Computed values

| crystal | space group | case | method | remark | result |
|---|---|---|---|---|---|
| HfPdZn4 | P6/mmm, hexagonal | - | LDA | - | D(E) averaged from about 0.4 eV below to about 0.4 eV above EF 0.353 states/eV per atom |
| Ag2ZnGeTe4 | I-42m | - | TASK | - | D(E) averaged from about 0.4 eV below to about 0.4 eV above EF 0.073 states/eV per atom |
| V6B3C | C2/m, monoclinic | - | HSE06 | - | D(E) averaged from about 0.4 eV below to about 0.4 eV above EF 0.329 states/eV per atom |
| CoPt9Sn2 | P4/mmm, tetragonal | - | r2SCAN+rVV10 | not the ground state | D(E) averaged from about 0.4 eV below to about 0.4 eV above EF 0.567 states/eV per atom; near-EF spin polarization -11.15 %; maximum site-projected spin moment 2.465 μ_B |
| Ag2V3S6Te | P-62m, hexagonal | - | LDA | - | D(E) averaged from about 0.4 eV below to about 0.4 eV above EF 0.454 states/eV per atom |
| TaVW4 | P4/mmm, tetragonal | neutral Ta-on-W antisite defect (Ta_W) (next to 4 Ta, 1 V and 9 W), 24-atom cell | HSE06 | - | D(E) averaged from about 0.4 eV below to about 0.4 eV above EF 0.476 states/eV per atom |
| Nb6WPt | I4/mmm | - | r2SCAN+SOC | - | D(E) averaged from about 0.4 eV below to about 0.4 eV above EF 0.749 states/eV per atom |
| BaNi2Ge | P63/mmc, hexagonal | Sn substituting for Ge (Sn_Ge), 1 in 8 | r2SCAN+SOC | - | D(E) averaged from about 0.4 eV below to about 0.4 eV above EF 0.675 states/eV per atom |